Computed values

Q: What does HSE06 (partly with r2SCAN force constants) + T-matrix and Boltzmann transport give for an In-on-B substitution (In(B)) in zinc-blende boron arsenide (uncharged defects, concentration 1×10^20 cm^-3) (remark: the same calculation in r2SCAN missed its lab check; from a small supercell, whose images affect the defect strongly)?
A: The phonon thermal conductivity at room temperature with the defect's mass mismatch but unchanged force constants is 159 W/(m·K) and the κ_lat at room temperature with the defect modeled as a pure force-constant perturbation is 184 W/(m·K).

Task: estimate the rev-vdW-DF2//r2SCAN+rVV10 result for the reaction Mo(CO)6 → MoC6O6(NH2)* (in which the surface's Si-N bond parts, with what it took from the surface in brackets) at a full inhibitor layer of CF3COOH (bound by CF3COOH + NH2* → C2O2F3* + NH3; 3.4 per nm²) on a-Si₃N₄ with 4.3 NH₂/nm² and 4.3 NH/nm² (lateral cell area: 1.16 nm²) (remark: not checked against measurements; its edge-sharing tetrahedra may be unusually reactive; one patch of a glass that a learned potential made; the slab has a lower form).
Answer: transition-state energy relative to the separated reactants 1.88 eV, transition-state energy relative to the adsorbed state 2.28 eV, transition-state energy difference between the inhibited and uninhibited surfaces (inhibited − uninhibited, each at its best site) 0.84 eV and energy change of reaction from isolated reactants to adsorbed products 0.14 eV

Task: estimate the HSE06 result for a Cl interstitial (Clᵢ) in ScAl₇N₈ [#8] (alloy with ordered site occupancies) (remark: a lower state may be missing; the guest may have taken a host atom's site; this method missed its lab check).
Answer: maximum stable charge state 3 e

Q: What does r2SCAN+rVV10 give for the reaction Hf(MeCp)2Me(OMe) → Hf(MeCp)2(OMe)* + Me* (Hf(MeCp)2Me(OMe) = methoxo(methyl)bis(methylcyclopentadienyl)hafnium) at a full inhibitor layer of 3-hexyne (bound by hexyne → C6H9* + ½ H2; 3.2 per nm²), less one molecule per cell, on Ru(0001) (clean surface) (lateral cell area: 1.57 nm²) (remark: not checked against measurements; an unconfirmed saddle)?
A: The transition-state energy relative to the separated reactants is 0.96 eV, the transition-state energy relative to the adsorbed state is 1.66 eV and the transition-state energy difference between the inhibited and uninhibited surfaces (inhibited − uninhibited, each at its best site) is 2.68 eV.